First-principles data

Q: What does HSE06 on r2SCAN geometries give for an In atom (bonded to 5 O; to 6 O without the defect; 3.71 Å from the defect) at an O vacancy holding one H (charge -1; as H on metal; the missing O was bonded to 2 In and 1 Ga; nearest metals In at 1.9 Å, In at 2.1 Å, Ga at 2.4 Å, Ga at 3.3 Å and Ga at 3.4 Å) in amorphous In-Ga-Zn oxide (In:Ga:Zn = 3:2:1) (remark: such values missed their lab check, which had only other elements; a learned potential made the glass; it may ionize in a larger cell; metals trap two of the electrons, and in HSE06 such forms are almost never as stable as charge +1)?
A: The nuclear quadrupole interaction constant C_Q(¹¹⁵In) is 231 MHz.

Q: What does r2SCAN give for an In atom (bonded to 6 O at 2.11 to 2.25 Å) in In-Ga-O in the amorphous phase (In:Ga at. ratio 2:1) (defect-free, quenched sample 6) (remark: such values missed their lab check, which had only other elements; a learned potential made the glass)?
A: The nuclear quadrupole interaction constant C_Q(¹¹⁵In) is 42 MHz and the EFG asymmetry parameter η is 0.53.

Q: What does LAK on r2SCAN geometries give for an In atom (with a share of the trapped electrons; neighbours O at 2.07, 2.13, 2.15 and 2.45 Å; nearest metal In at 2.91 Å; 2.76 Å from the defect) at interstitial H (charge -1; as a hydroxyl; nearest metals Ga at 2.7 Å, Ga at 2.7 Å, In at 2.8 Å, In at 2.8 Å and Ga at 3.2 Å) in In-Ga-O in the amorphous phase (In:Ga at. ratio 3:1) (remark: such values missed their lab check, which had only other elements; a learned potential made the glass; metals trap two of the electrons, and in HSE06 such forms are almost never as stable as charge +1; includes a lasting rearrangement of the glass)?
A: The nuclear quadrupole interaction constant C_Q(¹¹⁵In) is 227 MHz and the EFG asymmetry parameter η is 0.72.

Q: What does r2SCAN give for an In atom (bonded to 5 O; to 6 O without the defect; 2.44 Å from the defect) at an O vacancy holding one H (charge +1; as H on metal; the missing O was bonded to 3 In; nearest metals In at 2.1 Å, In at 2.3 Å, In at 2.4 Å, Zn at 3.1 Å and In at 3.8 Å) in In-Zn-O in the amorphous phase (In:Zn at. ratio 5:1) (remark: such values missed their lab check, which had only other elements; a learned potential made the glass; the sign means little, as η is near 1)?
A: The nuclear quadrupole interaction constant C_Q(¹¹⁵In) is -226 MHz and the EFG asymmetry parameter η is 0.96.

Q: What does LAK on r2SCAN geometries give for an In atom (bonded to 6 O; 3.95 Å from the defect) at an O vacancy holding two H (charge 0; as two H on metals; the missing O was bonded to 4 In; nearest metals In at 2.1 Å, In at 2.2 Å, In at 2.4 Å, In at 2.9 Å and In at 3.9 Å) in amorphous In2O3 (a-In2O3) (remark: such values missed their lab check, which had only other elements; a learned potential made the glass)?
A: The nuclear quadrupole interaction constant C_Q(¹¹⁵In) is -151 MHz.